SG4 run on Y2Pd2Cu3 (space group C2/m, no. 12), (100) slab, 8.9 Å thick layer finished: near-Fermi-level density of states (DOS, window half-width ≈ 0.2 eV) = 0.544 states/eV per atom
DFT (LDA) run on Y2Au2Zn2Hg (space group C2/m) (remark: doubtful: it includes the strain energy of another functional's geometry) finished: ΔHf = -0.63 eV per atom
PET-OMat-S (machine-learned potential) run on MgCd3HgTe5 (space group Cm, no. 8) finished: isotropic shear modulus μ (Hill approximation) = 12.57 GPa, Hill-averaged Young's modulus = 33.60 GPa, νH = 0.336, longitudinal wave velocity of the polycrystalline aggregate = 3.036 km/s, transverse sound velocity vt of the polycrystalline aggregate = 1.509 km/s, Debye temperature from elastic constants = 152.6 K
r²SCAN+D3(BJ) run on LuSc5IrO12 (space group P1) finished: calculated VBM–CBM gap = 0.80 eV
BLYP run on CdHg2Zn2Te5 (space group P1, no. 1), point defect Sn_Zn (site 2 of 2), on 1 of 6 sublattice sites (remark: doubtful: it includes the strain energy of another functional's geometry) finished: substitution energy E_sub = 0.83 eV
HISS run on Pt4Pd5Ge4 (space group I4/m, no. 87), (101) slab, 7.4 Å thick layer (remark: doubtful: it includes the strain energy of another functional's geometry) finished: surface formation energy = 1.24 J/m^2
DFT-r2SCAN run on ferruccite (NaBF4) (space group Cmcm), (100) surface, 10.2 Å film finished: mean nearest-neighbor separation = 1.547 Å, separation of the film's two opposite outermost atomic planes = 8.940 Å, separation of the closest pair of atoms = 1.382 Å
TM run on Na2HgSnSe4 (space group I-4), (100) surface, 16.8 Å film finished: calculated min. direct gap = 1.513 eV
DFT-r2SCAN run on TaPd (space group P4/nmm, no. 129), point defect W_Pd, 25% W doping finished: near-Fermi-level density of states (DOS, window half-width ≈ 0.4 eV) = 0.682 states/eV per atom
DFT-PBEsol run on ScAuAg (space group P4/mmm, no. 123), (110) slab, 9.9 Å thick layer finished: near-Fermi-level density of states (DOS, window half-width ≈ 0.2 eV) = 0.587 states/eV per atom
DFT-HSE06 run on Mn3Ir (space group Pm-3m, no. 221), (111) slab, 8.2 Å thick layer finished: calculated VBM–CBM gap = 0.00 eV; vs experiment: bulk Mn3Ir (L12 (AuCu3 type), Pm-3m): band gap 0 eV (metallic, no gap)
DFT-r2SCAN run on Ni3Au4 (space group I4/mmm, no. 139), point defect Ga_Au (13-fold site), on 1 of 20 sublattice sites finished: unit-cell edge length a = 2.881 Å, lattice parameter c = 24.38 Å, ⟨d⟩ from the doped site to its 13 NNs = 2.792 Å, per-atom volume change ΔV/V0 = -0.704 %
MGGAC run on Ge3Si3N8 (space group Cc), neutral N vacancy (site 6 of 8), 28-atom cell finished: total spin magnetic moment of the cell = 0.998 μ_B, largest local magnetic moment (spin contribution) = 0.194 μ_B
PBEsol+SOC run on copper molybdate-III (space group P-1, no. 2) (remark: not the ground state; doubtful) finished: largest local magnetic moment (spin contribution) = 0.051 μ_B, maximum absolute site-resolved orbital moment m_orb = 0.007 μ_B
DFT-r2SCAN run on MnBe5Te6 (space group Cm, no. 8) finished: magnetic moment per atom = 0.42 μB per atom
PET-OMAD-S (machine-learned potential) run on La5RuSe4 (space group I4/m) finished: bulk modulus = 66 GPa
HISS run on Ga2SnBi2 (space group I4/mmm, no. 139), (101) slab, 3.7 Å thick layer finished: work function = 4.47 eV
WC run on Nb2BGe (space group P63/mmc), Ga substituting for Ge, 1 in 8 finished: near-Fermi-level density of states (DOS, window half-width ≈ 0.4 eV) = 0.450 states/eV per atom
DFT-PBEsol run on CaSO (space group Imm2, no. 44) finished: V/N = 17.7 A^3/atom
DFT-HSE06 run on Mg2AgGaS4 (space group I-42m, no. 121), point defect Cl_S, on 1 of 16 sublattice sites finished: calculated widest gap in the density of states around EF = 1.834 eV, calculated ε(lowest unoccupied) − ε(highest occupied) = 0.854 eV, total spin magnetic moment of the cell = 0.999 μ_B, largest local magnetic moment (spin contribution) = 0.328 μ_B
MACE-MPA-0 (machine-learned potential) run on NbRuP (space group Pnma, no. 62) finished: V/N = 14.3 A^3/atom
DFT (LDA) run on Mg2Ir3Zn3 (space group Amm2) finished: near-Fermi-level density of states (DOS, window half-width ≈ 0.2 eV) = 0.504 states/eV per atom
DFT-PBEsol run on UPO4Cl (space group Cmcm) finished: bulk modulus = 116 GPa
DFT-r2SCAN run on Sn2Te5 (space group C2/m) finished: ΔHf = -0.10 eV per atom